We ran r2SCAN on the neutral phosphorus vacancy in Sr4SnP in P4/mmm (24-atom cell) and found that its mean outward shift of the defect site's first shell of neighbours is 0.106 Å and its largest shift of a host atom is 0.108 Å. We ran r2SCAN on the neutral indium vacancy in Ti2WIn in P4/mmm (32-atom cell) and found that its mean outward shift of the defect site's first shell of neighbours is -0.041 Å and its largest shift of a host atom is 0.095 Å. When the neutral iodine vacancy (site 2 of 3) in ordered Na0.8Li0.2I in R-3m (30-atom cell) is calculated with HSE06, the mean outward shift of the defect site's first shell of neighbours is -0.102 Å and the largest shift of a host atom is 0.104 Å. When the neutral lanthanum vacancy (5-fold site) in La2Sb in P4/nmm (24-atom cell) is calculated with r2SCAN, the mean outward shift of the defect site's first shell of neighbours is 0.083 Å and the largest shift of a host atom is 0.102 Å. When the neutral titanium vacancy in Ti3Ga in Pm-3n (32-atom cell) is calculated with r2SCAN, the mean outward shift of the defect site's first shell of neighbours is -0.008 Å and the largest shift of a host atom is 0.183 Å. When the neutral silver vacancy in Cs5AgO2Te in P4/mmm (36-atom cell) is calculated with r2SCAN, the mean outward shift of the defect site's first shell of neighbours is 0.236 Å and the largest shift of a host atom is 0.236 Å. We ran r2SCAN on the neutral gold vacancy in Y3AuZn2 in P4/mmm (24-atom cell) and found that its mean outward shift of the defect site's first shell of neighbours is -0.023 Å and its largest shift of a host atom is 0.029 Å. When the neutral gallium vacancy (site 7 of 7) in Ga7P4As2Sb in Cm (42-atom cell) is calculated with r2SCAN, the mean outward shift of the defect site's first shell of neighbours is -0.038 Å and the largest shift of a host atom is 0.156 Å. When the neutral oxygen vacancy in RaAs2O6 in P-31m (27-atom cell) is calculated with HSE06, the mean outward shift of the defect site's first shell of neighbours is -0.040 Å and the largest shift of a host atom is 0.247 Å. We ran r2SCAN on the neutral nickel vacancy (site 2 of 3) in Y2Ni4Ga3Si in P-4m2 (30-atom cell) and found that its mean outward shift of the defect site's first shell of neighbours is -0.192 Å and its largest shift of a host atom is 0.257 Å. When the neutral cesium vacancy (6-fold site) in glaserite-type Cs1.5Na0.5MoO4 (28-atom cell) is calculated with r2SCAN, the mean outward shift of the defect site's first shell of neighbours is 0.141 Å and the largest shift of a host atom is 0.170 Å. We ran r2SCAN on the neutral tin vacancy (6-fold site) in MgZnSnO4 in Cm (28-atom cell) and found that its mean outward shift of the defect site's first shell of neighbours is 0.137 Å and its largest shift of a host atom is 0.225 Å. We ran r2SCAN on the neutral calcium vacancy in CaLaAl2Si2 in P-3m1 (24-atom cell) and found that its mean outward shift of the defect site's first shell of neighbours is -0.001 Å and its largest shift of a host atom is 0.059 Å. We ran r2SCAN on a neutral Sb-on-P antisite in Al5PSb4 in Imm2 (70-atom cell) and found that its mean outward shift of the defect site's first shell of neighbours is 0.221 Å and its largest shift of a host atom is 0.225 Å. When the neutral potassium vacancy (site 2 of 3) in K3WO3F3 in R3 (30-atom cell) is calculated with r2SCAN, the mean outward shift of the defect site's first shell of neighbours is 0.104 Å and the largest shift of a host atom is 0.286 Å. We ran r2SCAN on the neutral titanium vacancy in TiMnO4 in P2_1/c (36-atom cell) and found that its mean outward shift of the defect site's first shell of neighbours is 0.150 Å and its largest shift of a host atom is 0.246 Å. We ran r2SCAN on neutral antisite zinc on the titanium sublattice (site 1 of 2) in Ti4Pd5Zn in P4/mmm (40-atom cell) and found that its mean outward shift of the defect site's first shell of neighbours is -0.027 Å and its largest shift of a host atom is 0.066 Å. When the neutral oxygen vacancy in CaCu7O12 in Im-3 (40-atom cell) is calculated with r2SCAN, the mean outward shift of the defect site's first shell of neighbours is 0.043 Å and the largest shift of a host atom is 0.190 Å. We ran r2SCAN on the neutral strontium vacancy (6-fold site) in Sr3MgCu3 in P2_1/m (28-atom cell) and found that its mean outward shift of the defect site's first shell of neighbours is -0.059 Å and its largest shift of a host atom is 0.716 Å. We ran r2SCAN on the neutral silicon vacancy in Ru5Si3 in P6_3/mcm (32-atom cell) and found that its mean outward shift of the defect site's first shell of neighbours is -0.020 Å and its largest shift of a host atom is 0.118 Å. When the neutral hafnium vacancy in ordered Hf0.5Zr0.5AsS in C2 (30-atom cell) is calculated with r2SCAN, the mean outward shift of the defect site's first shell of neighbours is 0.016 Å and the largest shift of a host atom is 0.188 Å. When neutral antisite zinc on the rhodium sublattice in La2Rh3Zn in R-3m (24-atom cell) is calculated with r2SCAN, the mean outward shift of the defect site's first shell of neighbours is 0.014 Å and the largest shift of a host atom is 0.260 Å. When the neutral sulfur vacancy (site 2 of 4) in MgPb6S7 in P-1 (28-atom cell) is calculated with r2SCAN, the mean outward shift of the defect site's first shell of neighbours is -0.042 Å and the largest shift of a host atom is 0.567 Å. We ran r2SCAN on the neutral oxygen vacancy in CaCoTeO6 in P312 (27-atom cell) and found that its mean outward shift of the defect site's first shell of neighbours is 0.216 Å and its largest shift of a host atom is 0.257 Å. When the neutral sodium vacancy in NaICl2 in R-3m (28-atom cell) is calculated with r2SCAN, the mean outward shift of the defect site's first shell of neighbours is 0.053 Å and the largest shift of a host atom is 0.060 Å. When neutral antisite germanium on the copper sublattice (site 2 of 3) in La2AgCu4Ge3 in P-4m2 (30-atom cell) is calculated with r2SCAN, the mean outward shift of the defect site's first shell of neighbours is 0.098 Å and the largest shift of a host atom is 0.100 Å. When a neutral Sn-on-Zn antisite (site 1 of 3) in Ba2Zn4AlSn3 in P-4m2 (30-atom cell) is calculated with r2SCAN, the mean outward shift of the defect site's first shell of neighbours is 0.135 Å and the largest shift of a host atom is 0.141 Å. When a neutral Pd vacancy (next to 2 Au, 2 Fe and 8 Pd) in Fe2Pd6Au in Fmmm (27-atom cell) is calculated with r2SCAN, the mean outward shift of the defect site's first shell of neighbours is -0.027 Å and the largest shift of a host atom is 0.139 Å. When neutral antisite selenium on the mercury sublattice (site 1 of 4) in ordered Mg0.2Hg0.8Se0.2Te0.8 in Imm2 (30-atom cell) is calculated with r2SCAN, the mean outward shift of the defect site's first shell of neighbours is 0.019 Å and the largest shift of a host atom is 0.639 Å. When a neutral Cd vacancy in CsMg3CdAs3 in Pmm2 (32-atom cell) is calculated with r2SCAN, the mean outward shift of the defect site's first shell of neighbours is -0.071 Å and the largest shift of a host atom is 0.136 Å. When a neutral Ge vacancy in YNi2GeP in I4mm (25-atom cell) is calculated with r2SCAN, the mean outward shift of the defect site's first shell of neighbours is -0.035 Å and the largest shift of a host atom is 0.057 Å. When a neutral Sn vacancy (8-fold site) in BaPdSn3 in I4mm (25-atom cell) is calculated with r2SCAN, the mean outward shift of the defect site's first shell of neighbours is 0.220 Å and the largest shift of a host atom is 0.221 Å.